Calculated properties

| Crystal | Symmetry | System | Method | Remark | Result |
|---|---|---|---|---|---|
| NaLiV2S4 | P-3m1 | - | PBEsol | - | bulk modulus B 85 GPa |
| MoW3O12 | Pmm2 | at 8 GPa | PBEsol | - | V/N 13.4 Å³/atom |
| AgCo2Sb4 | R-3m | - | LAK | - | D(E) averaged from about 0.2 eV below to about 0.2 eV above E_F 0.367 states/eV per atom |
| CrBaPO6 | P312 | - | SCAN | - | hole effective mass m_h* harmonically averaged over directions 1.640 m0; maximum site-projected spin moment 1.142 Bohr magnetons |
| D019 Ir3Mo | - | (0001) in-plane biaxial strain of -0.5% | r2SCAN | doubtful: the average over energy may be far from the value at the Fermi level itself, and can even change the other way | D(E) averaged from about 0.2 eV below to about 0.2 eV above E_F 0.570 states/eV per atom |
| Co6NbTi | Fm-3m | - | RPA@r2SCAN | - | ΔE_f -0.11 eV atom⁻¹ |
| AlGaSe3 | Cmc2_1 | +2.4% equibiaxial strain in (010), other strain components zero | LMBJ | - | calculated minimum direct band gap 2.339 eV |
| HgCdMg2Te4 | I-4 | (001) in-plane biaxial strain of -1.5% | PET-OMat-S (machine-learned potential) | - | V/N 35.1 Å³/atom |
| C6HF2N3O6 | C2 | - | r2SCAN+rVV10 | - | effective mass of electrons 4.18 m0 |
| Ta2Mg2O7 | C2/m | - | r2SCAN | - | calculated E_g 4.37 eV |
| Pt2Pd5 | C2/m | - | r2SCAN | - | V/N 15.0 Å³/atom |
| Al5Ir4Mn | P4/mmm | lattice parameters set to MnCo4Al5 values | LDA | - | D(E) averaged from about 0.2 eV below to about 0.2 eV above E_F 0.271 states/eV per atom; spin polarisation of the electronic states near the Fermi level -49.27 %; maximum site-projected spin moment 1.012 Bohr magnetons |
| AgNiSc2 | P4/mmm | - | TM | doubtful: it includes the strain energy of another functional's geometry | ΔE_f -0.32 eV atom⁻¹ |
| MnSc2TeO8 | Cmmm | FM state | TASK | - | strong-absorption onset (α = 10 μm⁻¹) 2.847 eV; optical reflectance for 589 nm light 16.83 %; optical constant n at 589 nm 2.365; absorption index k at 589 nm 0.228; optical constant n at 193 nm 1.924; absorption index k at 193 nm 0.611 |
| Zn7Ti | Fm-3m | - | PBEsol | - | D(E) averaged from about 0.4 eV below to about 0.4 eV above E_F 0.599 states/eV per atom |
| Al5Cu6Ta | Cmmm | (001) in-plane biaxial strain of +1.6% | PET-OMAD-S (machine-learned potential) | - | strain-induced change in total energy 2.277 meV atom⁻¹; average in-plane stress (tensile positive) 1.768 GPa |